DFT results

r²SCAN gives YZr11 (P6/mmm) a mean interband ε2 from 800 to 2500 nm of 52.

r²SCAN predicts that PtCu2Au6 (C2/m) has a mean interband ε2 from 800 to 2500 nm of 20.

r²SCAN predicts that HfCu2Ga2 (P4/nmm) has a mean interband ε2 from 800 to 2500 nm of 34.

r²SCAN gives LaRuIn2 (Cmcm) a mean interband ε2 from 800 to 2500 nm of 22.

r²SCAN gives Zr2AuZn6 (P-3m1) a mean interband ε2 from 800 to 2500 nm of 45.

r²SCAN predicts that Hf5Zr2Co2Pd (P4/mbm) has a mean interband ε2 from 800 to 2500 nm of 40.

r²SCAN gives TiRhIn (P4/mmm) a mean interband ε2 from 800 to 2500 nm of 39.

r²SCAN predicts that ordered BaGa2.5Al1.5 (Ibam) has a mean interband ε2 from 800 to 2500 nm of 29.

r²SCAN predicts that IrPt3Ge4 (Pm) has a mean interband ε2 from 800 to 2500 nm of 20.

r²SCAN gives NbPd5Pt6 (Immm) a mean interband ε2 from 800 to 2500 nm of 72.

r²SCAN predicts that Sc2Hf2BiSb (I4mm) has a mean interband ε2 from 800 to 2500 nm of 28.

r²SCAN gives Lu8Te (P-62m) a mean interband ε2 from 800 to 2500 nm of 19.

r²SCAN gives La2PdSi (P21/m) a mean interband ε2 from 800 to 2500 nm of 30.

r²SCAN gives HfTa3B4 (Pmm2) a mean interband ε2 from 800 to 2500 nm of 27.

r²SCAN predicts that SrPdPtP (Imm2) has a mean interband ε2 from 800 to 2500 nm of 13.

r²SCAN predicts that Y3InO (P63/mmc) has a mean interband ε2 from 800 to 2500 nm of 23.

r²SCAN predicts that CaBe2Ge2-type SmNi2As2 has a mean interband ε2 from 800 to 2500 nm of 35.

r²SCAN predicts that Zr2Ga (P63/mmc) has a mean interband ε2 from 800 to 2500 nm of 23.

r²SCAN predicts that Ni2Sb3Te (Pm) has a mean interband ε2 from 800 to 2500 nm of 28.

r²SCAN gives TiV2C (Cmcm) a mean interband ε2 from 800 to 2500 nm of 34.

r²SCAN gives PuAgSn (P63/mmc) a mean interband ε2 from 800 to 2500 nm of 26.

r²SCAN gives IrCu8 (I4/mmm) a mean interband ε2 from 800 to 2500 nm of 39.

r²SCAN gives HfMoN (P4/nmm) a mean interband ε2 from 800 to 2500 nm of 15.

r²SCAN gives CoNiPd2As2 (Ibam) a mean interband ε2 from 800 to 2500 nm of 29.